DFT results

* NiTeO3 [Pnma]: r2SCAN total magnetic moment per atom 0.00 μB/atom
* Tl2Ra2O5 [Cc]: PBE mass per unit volume 8.70 g/cm^3, cohesive energy of the solid 3.97 eV atom⁻¹
* CsRu2Se3 [Cmcm]: r²SCANh calculated electronic band gap 1.01 eV
* AsLa<sub>5</sub>NiSn [#69]: r2SCAN (remark: the magnetic order is undecided) total magnetic moment per atom 0.00 μB/atom
* lithium boronitride (Li<sub>3</sub>BN<sub>2</sub>) [#12]: r2SCAN (remark: without LO-TO splitting) ω<sub>max</sub>(Γ) 1726 cm⁻¹
* Mn2ZrW2I14 [P1]: r2SCAN max. atomic moment 4.44 μB, volume magnetization μ<sub>0M</sub> 0.00 T, energetic preference for ferromagnetism over the lowest-lying alternative ordering -62 meV per magnetic atom
* GaMg<sub>2</sub>Yb<sub>3</sub> [#164]: r2SCAN volume 26.1 Å³ per atom
* Li7Pr2C [P21/m]: r²SCAN+rVV10 volume 22.7 Å³ per atom
* Bi<sub>4</sub>O<sub>5</sub>Se [#12]: HSE06 calculated electronic band gap 1.39 eV
* C<sub>6</sub>Cs<sub>2</sub>GdMnN<sub>6</sub> [#225]: r2SCAN max. atomic moment 6.88 μB, volume magnetization μ<sub>0M</sub> 0.25 T, energetic preference for ferromagnetism over the lowest-lying alternative ordering 0.0 meV per magnetic atom
* F<sub>8</sub>InNaNi<sub>2</sub> [#12]: r²SCAN+U volume 13.0 Å³ per atom
* O<sub>3</sub>RbW [#221]: r2SCAN rigidity modulus 143.3 GPa, modulus of elasticity in tension 353 GPa